Simulation summary

r²SCAN+rVV10 predicts that monoclinic C$_{14}$H$_{9}$IN$_{4}$O$_{2}$ (P2$_{1}$, no. 4) has a Bader partial charge averaged over C sites of 0.09 e, a Bader partial charge averaged over H sites of 0.09 e, a Bader partial charge averaged over O sites of -0.48 e, a Bader partial charge averaged over N sites of -0.31 e and a Bader partial charge averaged over I sites of 0.13 e.
r2SCAN predicts that orthorhombic LaCo$_{2}$Zn$_{5}$ (Immm, no. 71) has a Bader partial charge averaged over La sites of 1.43 e, a Bader partial charge averaged over Co sites of -0.48 e and a Bader partial charge averaged over Zn sites of -0.09 e.
r2SCAN predicts that monoclinic Ca$_{2}$Ag$_{2}$In$_{3}$ (C2/m, no. 12) has a Bader partial charge averaged over Ca sites of 1.37 e, a Bader partial charge averaged over Ag sites of -0.86 e and a Bader partial charge averaged over In sites of -0.34 e.
r2SCAN predicts that trigonal Ba$_{2}$CaO$_{3}$ (P$\bar{3}$m1, no. 164) has a Bader partial charge averaged over Ba sites of 1.46 e, a Bader partial charge averaged over Ca sites of 1.56 e and a Bader partial charge averaged over O sites of -1.50 e.
r2SCAN predicts that orthorhombic V$_{6}$Mo$_{5}$Mn (Immm, no. 71) has a Bader partial charge averaged over V sites of 0.64 e, a Bader partial charge averaged over Mo sites of -0.68 e and a Bader partial charge averaged over Mn sites of -0.45 e.
r2SCAN predicts that Sr2PdCu4Ga3 (P-4m2) has a Bader partial charge averaged over Sr sites of 1.38 e, a Bader partial charge averaged over Pd sites of -0.67 e, a Bader partial charge averaged over Cu sites of -0.39 e and a Bader partial charge averaged over Ga sites of -0.17 e.
r2SCAN predicts that monoclinic Y$_{2}$Ti$_{4}$Ga$_{3}$N$_{3}$ (C2/c, no. 15) has a Bader partial charge averaged over Y sites of 1.65 e, a Bader partial charge averaged over Ti sites of 1.45 e, a Bader partial charge averaged over Ga sites of -1.11 e and a Bader partial charge averaged over N sites of -1.92 e.
r²SCAN+rVV10 predicts that orthorhombic CuMnSn$_{2}$Te$_{5}$ (Cmc2$_{1}$, no. 36) has a Bader partial charge averaged over Cu sites of 0.20 e, a Bader partial charge averaged over Mn sites of 0.90 e, a Bader partial charge averaged over Sn sites of 0.69 e and a Bader partial charge averaged over Te sites of -0.50 e.